Calculated properties

Task: estimate the DFT-r2SCAN result for Fe4Ge (I4/m).
Answer: net magnetic moment 2.06 μB/atom

Q: What does r2SCAN+rVV10 give for tetragonal Sc₅GeBi₄ (I4/m)?
A: The mean Bader charge (Sc) is 1.55 e, the mean Bader charge (Ge) is -1.86 e and the mean Bader charge (Bi) is -1.47 e.

Q: What does DFT-r2SCAN give for tetragonal La₃Zr (I4/mmm)?
A: The plasma frequency is 4.00 eV, the rms Fermi velocity is 3.92 ×10⁵ m/s, the resistivity times mean free path is 12.9 ×10⁻¹⁶ Ω m², the lowest plasma frequency is 3.93 eV, the highest plasma frequency is 4.12 eV and the resistivity times mean free path along best axis is 12.9 ×10⁻¹⁶ Ω m².

Q: What does DFT-r2SCAN give for monoclinic Y₂PtZn₂ (C2/m)?
A: The width of hyperbolic range is 0.00 eV and the mean interband ε2 from 800 to 2500 nm is 39.